## amorphous ternary oxide containing indium and zinc in a mole ratio of 5 to 1, O atom (bonded to 1 In and 3 Zn; 3.04 Å from the defect) at an O vacancy (charge +2; the missing O was bonded to 2 In and 1 Zn; nearest metals Zn at 2.3 Å, In at 2.5 Å, In at 2.9 Å, Zn at 3.2 Å and In at 3.2 Å)
r²SCAN results
remark: such values missed their lab check; a learned potential made the glass
NQCC C_Q for ¹⁷O: -3.12 MHz
EFG tensor asymmetry: 0.81

## ZnInGaO4 (R3m), Na on In's site, ordered model, charge -2, no free-carrier scattering, 1e20 defects/cm³, 300 K, relaxation-time approximation
HSE06 (partly with r²SCAN force constants) + T-matrix and Boltzmann transport results
remark: the same calculation in r2SCAN missed its lab check on dopants that give free carriers; the defect's scattering is probably a little low; the change in the bonds probably reaches beyond the atoms calculated; the real, disordered material conducts heat much less well
phonon mean free path ℓ at which the normalised accumulated κ is 50%: 170 nm

## (110)-oriented silicon passivated with one hydrogen atom on each topmost atom, ordered monolayer of the alkene C6H12 (Si-H* + R-CH=CH2 → Si-CH2CH2R*, R = butyl), 3.19 molecules per square nanometre, with 2 in the computational cell
BEEF-vdW on rev-vdW-DF2 geometries results
remark: not checked against measurements
grafting energy per molecule from the vapour onto the ungrafted surface (favourable when negative): -1.32 eV

## a (001) superlattice of perovskite SrTiO3 and SrHfO3, 3 and 1 cation planes in turn, stress-free, space group Pc, pseudocubic axes a ≤ b
LDA results
remark: not checked against measurements; functionals disagree on how polar it is; omits the quantum motion that keeps real SrTiO3 non-polar
average Ti polar off-centering along a: 0.020 angstrom
site-averaged Ti polar displacement δ_b: 0.020 angstrom
polar displacement parallel to c averaged over titanium sites: 0.001 angstrom